Computed values

Si(111) terminated with one F per outermost Si atom, etch step (*Si)2SiF2 + Cl(g) → (*Si)SiClF2 + *Si• (Cl• breaking the Si-Si back bond; once the site has reacted with 1 F2), 1.15 nm² cell | r2SCAN+rVV10 (remark: not checked against measurements; an adsorbed atom starts beneath the surface; its electronic state is in doubt; without the halogen atom's spin-orbit coupling) | product energy with respect to the separated reactants: -2.39 eV
wurtzite GaN with 25% Be and 25% Ge on the cation sublattice, stress-free, one quasi-random Ga24Be12Ge12N48 cell, single domain | LDA (remark: not checked against measurements) | e33: 0.62 C/m² | e31: -0.33 C/m² | e15: -0.22 C/m² | e31,f piezoelectric coefficient of a substrate-clamped film: -0.47 C/m²
β-silicon nitride, Ti_Si–P_Si, charge 0, spin 1/2, about C1 symmetry, nucleus: Si with 4 N at 1.73 to 1.74 Å, 4.59 Å from the atom with the most spin | PBEsol on HSE06 geometries (remark: the isotropic part lacks core polarization) | ²⁹Si Fermi contact term: -22.0 MHz | silicon-29 dipolar hyperfine coupling constant (A∥ − A_iso)/2: -1.19 MHz
bare GaAs(110) surface, C atom (bonded to H and 2 O) of intact adsorbed HCOOH, coverage 0.74 per nm² | PBEsol ΔSCF on r2SCAN+rVV10 geometries (remark: its lab check passed, but had no case like this; less sure, as electrons probably drifted into a level that the hole pulls down) | binding energy Eb of the carbon 1s level with respect to the vacuum level of the surface without adsorbates (calibrated to one measured line): 293.17 eV
the reaction CH3CH(CH3)OH* → CH3CH(CH2)OH* + H* on Ru(0001) precovered with 9.8 CO per nm², 1.02 nm² cell | harmonic transition-state theory on optB88-vdW//rev-vdW-DF2 (remark: the same calculation in rev-vdW-DF2 missed its lab check on clean surfaces' barriers; any barrier to entering the layer is left out; may be too fast, as any rise to the separated fragments isn't counted) | log10(sr) at 300 °C, with sr the reactive sticking coefficient without blocking by the layer: -4.7
beta-Ga2O3 (C2/m), Al on Ga's site next to a vacancy of O, on the O site with 3 Ga neighbours at a mean 1.91 Å and the Ga site with 6 O neighbours at a mean 2.00 Å, net spin 0 μB at charge +2 and 1 μB at charge +1, in a metastable form at charge +2 | HSE06 (remark: one charge is never the lowest (negative U); the pair isn't bound at some charges) | charge-state transition level (2+/+) referenced to the VBM: 3.18 eV | charge-state transition level (2+/+) under the CBM: 1.02 eV
wurtzite gallium nitride (P6_3mc, #186), H_i–Sn_Ga, charge +1, spin 1/2, about Cs symmetry, nucleus: Ga with 4 N at 1.93 to 1.97 Å, 3.2 Å from the atom with the most spin | PBEsol on HSE06 geometries (remark: this charge is never the stable one; the isotropic part lacks core polarization) | gallium-69 contact hyperfine constant: -12.1 MHz | Ga-69 dipolar hyperfine constant A_dip (A∥ = A_iso + 2A_dip): -0.54 MHz
zirconium carbide (Fm-3m, #225), vacancy-assisted Cd migration, on Zr's site, paired with a vacancy of Zr | RPBE on r2SCAN geometries (remark: the same calculation in r2SCAN missed its lab check; an upper bound; a lower path may be missing) | Q at fixed vacancy concentration: 1.75 eV
alpha-cristobalite SiO2 (101) surface carrying 4.9 × 10¹⁴ single silanols/cm², gain peak (mostly the O-H stretch of hydrogen-bonded OH bonded to Al and Si) in the infrared difference spectrum (after less before, reacting groups only, field normal to the surface, 20 cm-1 line width) of the step Al-O-H* + HfCl4 → Al-O-HfCl3* + HCl (earlier: AlMe3 monomer binds at O-H and loses Me as CH4, then H2O replaces the grafted group's Me with OH, releasing CH4 (twice)), 1.6 nm² cell | r2SCAN+rVV10 (remark: not checked against measurements; the product may have lower forms) | infrared intensity per cell of a single line as high as the gain peak: 240 km/mol
initially bare cubic TaN(100), after replacing 2.6 N per nm² by 2 O each, removal of one surface atom as TaO2(g), 0.77 nm² cell | RPBE//r2SCAN+rVV10 (remark: not checked against measurements; a rebuilt layer, which a real surface needn't reach; an upper bound; r2SCAN+rVV10's magnetism here may be an artefact; the starting surface has a lower form) | lowest-energy removal cost among the sites examined, any ligands taken off the surface: 6.89 eV
cubic zinc sulfide, Y_Zn | r2SCAN | Q_Bader(Y), q = +1: 1.99 e
amorphous In-Ga-Zn oxide (In:Ga:Zn = 1:2:1), O atom (bonded to 2 In, 1 Ga and 1 Zn; 3.90 Å from the defect) at interstitial H (charge -1; as a hydroxyl; nearest metals Zn at 2.5 Å, Zn at 2.5 Å, Ga at 2.6 Å, Ga at 2.6 Å and Ga at 2.9 Å) | r2SCAN (remark: such values missed their lab check; a learned potential made the glass; metals trap two of the electrons, and in HSE06 such forms are almost never as stable as charge +1; includes a lasting rearrangement of the glass) | oxygen-17 quadrupolar coupling C_Q: 3.25 MHz | asymmetry parameter η of the electric field gradient tensor: 0.66
amorphous In-Ga-Zn oxide (In:Ga:Zn = 5:1:3), O atom (bonded to 3 In and 1 Zn; 3.79 Å from the defect) at interstitial H (charge -1; as H on metal; nearest metals In at 1.8 Å, In at 2.0 Å, Zn at 2.5 Å, Zn at 2.7 Å and In at 2.9 Å) | HSE06 on r2SCAN geometries (remark: such values missed their lab check; a learned potential made the glass; usually not the lowest form at this charge) | oxygen-17 quadrupolar coupling C_Q: 2.66 MHz
SiHCl2 adsorbate on Co/Si-terminated CoSi(100) with a preadsorbed iPr-dad density of 0.6 nm⁻², 1.56 nm² cell, iPr-dad: 1,4-diisopropyl-1,4-diazabutadiene | rev-vdW-DF2 | net adsorbate charge (Bader partitioning of the electron density): -0.19 e | work function shift upon adsorption: 0.16 eV | highest harmonic vibrational frequency of the adsorbate: 1687 cm^-1
gas-phase dissociation Sn(MeCp)2⁻ (rearranged) → Sn(MeCp)⁻ (rearranged) + MeCp | ωB97M-V//ωB97X-D3(BJ) (remark: not checked against measurements) | energy of dissociation at 0 K: 2.22 eV
the aqueous cleavage of the Si-O bond of Si(CH3)2(OH)-OSiH3 (a cluster model of a low-k organosilicate) by H2PO4⁻, 3 further explicit waters, etchant at 1 mol/L, associative path | ωB97M-V/SMD//B3LYP-D4 (remark: this method missed its lab check) | activation free energy at 25 °C (largest rise from the reactants or any earlier minimum): 98.8 kJ mol⁻¹ | log10 of the per-bond transition state theory rate in s⁻¹ at 25 °C in 1 M etchant: -4.5 | log k2 (Eyring, per bond, k2 in M⁻¹ s⁻¹, 25 °C, infinite dilution): -4.5
P-doped Si3Ge (P-4m2, 1.04% of Si sites substituted, 3.8×10²⁰ cm⁻³), ordered alloy, periodic array of neutral dopants, site beside 4 Si, at the undoped r2SCAN lattice, site symmetry -42m, no spin-orbit coupling | HSE06 on r2SCAN geometries (remark: this method missed its lab check; another form is close in energy, and other methods may prefer it) | calculated carrier-induced bandgap shift at matched electron density (undoped host, uniform neutralising background): -0.017 eV
three-coordinated Si defect (2 × N, 1 × O neighbors) near the interface of Si(001) with Si4O5N2, 1.9 Å into the amorphous Si4O5N2 from interface 1, total charge 0, reaction: Si• + H2S → Si-SH + H | r2SCAN (remark: one path at one site in one model; not checked against measurements) | formation energy of the initial state from the neutral dangling bond and gas-phase H2S: -0.15 eV | ETS − E(DB⁰) − E(H2S, gas): 0.45 eV | energy of the final state with respect to the neutral dangling bond plus free H2S: 0.41 eV
a-InZnO (In:Zn = 5:1), O atom (bonded to 2 In and 2 Zn; 2.91 Å from the defect) at an O vacancy holding two H (charge +2; as one H on metal and a hydroxyl; the missing O was bonded to 3 In; nearest metals In at 2.0 Å, In at 2.1 Å, In at 2.3 Å, Zn at 3.4 Å and In at 3.6 Å) | r2SCAN (remark: such values missed their lab check; a learned potential made the glass) | oxygen-17 quadrupolar coupling C_Q: 2.74 MHz | asymmetry parameter η of the electric field gradient tensor: 0.80
aqueous conversion of [TiF(OH)3(H2O)2]⁻ (distorted octahedral, doublet) to [TiF(OH)3(H2O)]⁻ (trigonal bipyramidal, doublet), balanced by liquid water | PBE0-D3(BJ)/SMD//B3LYP-D4 with no outer waters (remark: not checked against measurements) | standard Gibbs free energy change at 25 °C: -4.6 kJ mol⁻¹
non-crystalline In–Ga–Zn oxide with [In]:[Ga]:[Zn] = 2:3:1, In atom (neighbours O at 2.08, 2.09, 2.11, 2.16 and 2.29 Å; nearest metal Ga at 3.00 Å; 2.31 Å from the defect) at an O vacancy (charge +2; the missing O was bonded to 2 In and 2 Ga; nearest metals Ga at 2.1 Å, In at 2.3 Å, Ga at 2.4 Å, In at 2.7 Å and Ga at 3.3 Å) | LAK on r2SCAN geometries (remark: such values missed their lab check, which had only other elements; a learned potential made the glass) | ¹¹⁵In C_Q: -212 MHz | asymmetry parameter η of the electric field gradient tensor: 0.61
a-In-Ti-O (In:Ti = 5:1) containing an H_i defect, 155-atom sample no. 3 | HSE06 + transition-state theory with r2SCAN prefactors (remark: a learned potential made the glass; the activation energy is too high, to judge by measurements on In-Ga-Zn oxides) | activation energy of the defect's diffusivity at charge +1, 100 to 400 °C: 1.28 eV | log10 of the frequency factor D0 for diffusion in cm²/s, charge +1, 100–400 °C: -1.9
pristine (101) facet of anatase TiO2, surface Ti atom (bonded to 5 O, and to O of the adsorbate; 0.7 Å below the adsorbate-free surface's top heavy atom; one of 3 alike) beside the adsorbed product of the step Ti(OiPr)4 → Ti(OiPr)3* + OiPr*, coverage 0.86 per nm² | HSE06 ΔSCF on r2SCAN+rVV10 geometries (remark: its lab check passed, but had no case like this; its calibration, in a metal, may not carry over; the product may have lower forms; less sure for a transition metal in a compound) | binding energy Eb of the titanium 2p3/2 level with respect to the vacuum level of the surface without adsorbates (calibrated to one measured line): 463.63 eV
a-GaZnO (Ga:Zn = 1:5), Zn atom (bonded to 4 O; 3.48 Å from the defect) at interstitial H (charge +1; as a hydroxyl; nearest metals Zn at 2.5 Å, Zn at 2.5 Å, Ga at 2.7 Å, Zn at 2.9 Å and Zn at 3.3 Å) | r2SCAN (remark: not checked against measurements; a learned potential made the glass; without the cell's charged background, about 0.2 eV higher per unit of positive charge; with the core hole its sign may differ) | ΔEB(Zn 1s, initial state) with respect to the pristine-film Zn average: -0.32 eV | ΔEB(Zn 1s, initial state) with respect to the same site in the defect-free cell: 0.04 eV
Ni at the Σ9 (114)[1-10] symmetric tilt boundary in face-centred cubic Cu, substituting for Cu, 0.92 solute atoms per nm² | PBEsol + Landauer transport (remark: the same calculation in r2SCAN missed its lab check on pure metals' clean boundaries; a lower structure may exist; the solute hardly binds there; the solute's site lies off the boundary plane; may not be converged) | ΔγGB (specific resistance change from the clean GB): 0.009 fΩ m² | resistance-area product: 0.127 fΩ m² | ⟨R⟩, average electron reflection probability: 12.6 % | ballistic Landauer conductance per unit area: 0.9924 ×10¹⁵ S/m²
PH2(ads) → PH(ads) + H(ads) on tetragonal MoSi2(110) (Mo/Si termination) | r2SCAN+rVV10//rev-vdW-DF2 (remark: the same calculation in rev-vdW-DF2 missed its lab check; the saddle is mainly another motion than the bond's breaking) | forward activation barrier from the adsorbed reactant: 0.65 eV
reaction AlH(Cp)* → Al(Cp)* + H* on Al-terminated D023-ZrAl3(110) | harmonic transition-state theory on optB88-vdW//rev-vdW-DF2 (remark: the same calculation in rev-vdW-DF2 missed its lab check on barriers) | log10 of the forward rate constant in s⁻¹ at 200 °C: 11.0 | log10 of the forward rate constant in s⁻¹ at 300 °C: 11.4 | log10 of the forward rate constant in s⁻¹ at 400 °C: 11.7 | log10 of the site-normalized backward rate constant in s⁻¹ at unit coverages, 300 °C: 12.1
CH3CH2OH on Ir(111) at an initial Cp coverage of 1.9 nm⁻², 1.61 nm² cell | RPBE//rev-vdW-DF2 (remark: the same calculation in rev-vdW-DF2 missed its lab check on clean surfaces; the layer has a lower arrangement that the search missed; the clean surface's cell may differ in width; it binds differently on the clean surface) | change in adsorption energy relative to the clean surface (positive = weaker binding): 0.28 eV
HfSiO4 (I41/amd), Ni on Hf's site, net spin 3 μB at charge +1 and 2 μB at charge 0 | HISS (remark: such values missed their lab check) | emission bandwidth at 0 K for electron capture by a center of charge +1: 0.58 eV
the reactant complex of the gas-phase reaction Ru(C2H5)Cp(CO)2 + Si(OH)2(OSiH3)2 → Ru(OSi(OH)(OSiH3)2)Cp(CO)2 + C2H6, singlet; second reactant: a molecular model of a geminal silanol; surface modeled: silica | PBE0-D3(BJ)//ωB97X-D3(BJ) (remark: not checked against measurements) | relative enthalpy ΔH at 298 K (isolated reactants taken as zero): -26.1 kJ mol⁻¹
tungsten carbide (P-6m2, #187), WC-type structure, under a constant hydrostatic pressure of 4 GPa, in tension along [2-1-10], other stresses relaxed, stress and strain counted from the hydrostatic state | r2SCAN | volume strain εV in tension at ε = 1%: 0.6 % | volume strain εV in tension at ε = 2.5%: 1.4 % | volume strain εV in tension at ε = 5%: 2.7 % | volume strain εV in tension at ε = 7.5%: 4.1 % | volume strain εV in tension at ε = 10%: 5.5 % | volume strain εV in tension at ε = 12.5%: 6.7 %
CHCC(O)CHCHCC(ads) on Rh(100) | r2SCAN+rVV10//rev-vdW-DF2 (remark: the same calculation in rev-vdW-DF2 missed its lab check) | formation energy referenced to gas-phase CH4, H2O and H2: 8.13 eV